## gas-phase dissociative ionization e⁻ + Nb(vinyl)Cl4 → Nb(vinyl)Cl3⁺ (rearranged) + Cl + 2 e⁻
ωB97M-V//ωB97X-D3(BJ) results
remark: not checked against measurements
reaction threshold energy from thermochemistry at 0 K: 10.38 eV

## the gas-phase ion-pair formation e⁻ + CFCl2 → CCl2⁺ + F⁻ + e⁻
PBE0-D3(BJ)//ωB97X-D3(BJ) results
remark: not checked against measurements
reaction threshold energy from thermochemistry at 0 K: 10.09 eV

## reaction Ge(SiCl$_3$)Cl$_3$(g) + e⁻ → GeCl$_3$(g) + SiCl$_3$⁻(g)
B2GP-PLYP-D3(BJ)//ωB97X-D3(BJ) results
remark: not checked against measurements
reaction threshold energy from thermochemistry at 0 K: 0.14 eV

## the gas-phase dissociative electron attachment e⁻ + BCl(NMe2)2 → BCl(NMe2) + NMe2⁻
ωB97M-V//ωB97X-D3(BJ) results
remark: not checked against measurements
reaction threshold energy from thermochemistry at 0 K: 4.37 eV